Computed values

Bi₄CaO₈Sr (space group Cm, monoclinic)
functional: LAK
remark: doubtful: it includes the strain energy of another functional's geometry
ΔE_mix vs. C2/m SrBi₂O₄ and C2/m CaBi₂O₄: 3.057 meV per atom